HgZnSe2 (Pmn21), neutral Se vacancy (next to 1 Hg and 3 Zn), 32-atom cell
functional: HSE06
mean outward NN displacement Δr around the defect: -0.123 Å
largest atomic shift in the host crystal: 1.919 Å

I6LaNa2Tl (R3, No. 146), neutral I-site vacancy (V_I) (site 2 of 2), 30-atom host supercell
functional: r2SCAN
mean outward NN displacement Δr around the defect: -0.287 Å
largest atomic shift in the host crystal: 1.580 Å

Co2Pd (P-62m, No. 189), neutral Pd-site vacancy (V_Pd), 36-atom host supercell
functional: r2SCAN
mean outward NN displacement Δr around the defect: -0.047 Å
largest atomic shift in the host crystal: 0.175 Å

GeMoNi14 (P4/mmm, No. 123), neutral Ni-site vacancy (V_Ni) (site 4 of 5), 32-atom host supercell
functional: PBEsol
mean outward NN displacement Δr around the defect: -0.040 Å
largest atomic shift in the host crystal: 0.080 Å

Ag3Al (C2/c), neutral Ag vacancy (next to 9 Ag and 3 Al), 32-atom cell
functional: r2SCAN
mean outward NN displacement Δr around the defect: -0.045 Å
largest atomic shift in the host crystal: 0.142 Å

ordered LaAs0.5Sb0.5 (P63/mmc, No. 194), neutral Sb-site vacancy (V_Sb), 32-atom host supercell
functional: r2SCAN
mean outward NN displacement Δr around the defect: 0.066 Å
largest atomic shift in the host crystal: 0.068 Å

Cd7HgS2Se6 (P3m1), neutral S vacancy (next to 4 Cd), 32-atom cell
functional: r2SCAN
mean outward NN displacement Δr around the defect: -0.315 Å
largest atomic shift in the host crystal: 0.773 Å

Al4Ga2N5P (P3m1, No. 156), neutral P-on-Al antisite defect (P_Al) (site 4 of 4), 36-atom host supercell
functional: r2SCAN
mean outward NN displacement Δr around the defect: 0.113 Å
largest atomic shift in the host crystal: 0.628 Å

Co2Mn3Ni5Pt2 (Pm, No. 6), neutral Co-on-Mn antisite defect (Co_Mn) (next to 4 Co, 4 Ni and 4 Pt), 24-atom host supercell
functional: r2SCAN
mean outward NN displacement Δr around the defect: -0.034 Å
largest atomic shift in the host crystal: 0.063 Å

Rh3Al (P4/mbm), neutral Rh-on-Al antisite, 32-atom cell
functional: r2SCAN
mean outward NN displacement Δr around the defect: 0.033 Å
largest atomic shift in the host crystal: 0.047 Å

ordered In0.75Ga0.25Se (P1, No. 1), neutral Se-site vacancy (V_Se) (site 2 of 8), 32-atom host supercell
functional: r2SCAN+D3(BJ)
mean outward NN displacement Δr around the defect: -0.193 Å
largest atomic shift in the host crystal: 0.466 Å

AgPt4 (R-3m, No. 166), neutral Pt-site vacancy (V_Pt) (next to 12 Pt), 35-atom host supercell
functional: r2SCAN
mean outward NN displacement Δr around the defect: -0.068 Å
largest atomic shift in the host crystal: 0.090 Å

tungsten tetrachloride (C2/m, No. 12), neutral Cl-site vacancy (V_Cl) (site 2 of 3), 40-atom host supercell
functional: r2SCAN+rVV10
mean outward NN displacement Δr around the defect: 0.206 Å
largest atomic shift in the host crystal: 0.456 Å

Ga8Pt6Si (R-3, No. 148), neutral Ga-site vacancy (V_Ga) (6-fold site), 30-atom host supercell
functional: r2SCAN
mean outward NN displacement Δr around the defect: 0.027 Å
largest atomic shift in the host crystal: 0.183 Å

Al2Ti (P63/mmc, No. 194), neutral Al-site vacancy (V_Al) (site 2 of 2), 36-atom host supercell
functional: r2SCAN
mean outward NN displacement Δr around the defect: -0.250 Å
largest atomic shift in the host crystal: 0.424 Å

InAl4P4As (Imm2), neutral Al vacancy (site 2 of 4), 30-atom cell
functional: r2SCAN
mean outward NN displacement Δr around the defect: -0.105 Å
largest atomic shift in the host crystal: 0.293 Å

AgAuTi4 (P4/mmm, No. 123), neutral Ti-site vacancy (V_Ti) (next to 4 Au and 8 Ti), 24-atom host supercell
functional: r2SCAN
mean outward NN displacement Δr around the defect: -0.040 Å
largest atomic shift in the host crystal: 0.094 Å

AgAl7Ca2 (P4mm, No. 99), neutral Al-site vacancy (V_Al) (site 3 of 5), 40-atom host supercell
functional: r2SCAN
mean outward NN displacement Δr around the defect: -0.103 Å
largest atomic shift in the host crystal: 0.106 Å

NbPt6Sn (P4/mmm, No. 123), neutral Pt-on-Nb antisite defect (Pt_Nb), 32-atom host supercell
functional: r2SCAN
mean outward NN displacement Δr around the defect: 0.051 Å
largest atomic shift in the host crystal: 0.057 Å

Mo2NbV5 (I4/mmm, No. 139), neutral vanadium-site vacancy (v_V) (next to 8 V), 32-atom host supercell
functional: r2SCAN
mean outward NN displacement Δr around the defect: -0.001 Å
largest atomic shift in the host crystal: 0.044 Å

Pd9TaY2 (P4/mmm, No. 123), neutral Y-site vacancy (V_Y), 24-atom host supercell
functional: r2SCAN
mean outward NN displacement Δr around the defect: -0.046 Å
largest atomic shift in the host crystal: 0.128 Å

Cu4RhTi (F-43m, No. 216), neutral Ti-site vacancy (V_Ti), 24-atom host supercell
functional: r2SCAN
mean outward NN displacement Δr around the defect: 0.016 Å
largest atomic shift in the host crystal: 0.113 Å

CdPbSe4Sn2 (P2/m, No. 10), neutral Sn-on-Cd antisite defect (Sn_Cd), 32-atom host supercell
functional: r2SCAN
mean outward NN displacement Δr around the defect: 0.086 Å
largest atomic shift in the host crystal: 0.120 Å

ordered ZnSi0.5Ge0.5P2 (I-4, No. 82), neutral P-on-Zn antisite defect (P_Zn) (site 1 of 2), 40-atom host supercell
functional: r2SCAN
mean outward NN displacement Δr around the defect: 0.015 Å
largest atomic shift in the host crystal: 0.131 Å